Formula; Symmetry; System; Method; Remark; Result
cubic FrAt; Pm3̄m, cubic; (110) slab, 6.6 Å film; PET-MAD-S 1.6 (machine-learned potential); -; surface formation energy 0.14 J/m2
hexagonal Fr₃As; P6₃/mmc, hexagonal; (0001) slab, 17.0 Å film; HSE; doubtful; WF 1.75 eV